According to PBEsol, rhombohedral AlBiSc2O6 (space group R3, no. 146) (uniaxial strain ∥ [0001]: +2%, transverse dimensions constant) has an energy relative to the unstrained cell of 2.947 meV/atom and a uniaxial stress, positive in tension of 4.213 GPa.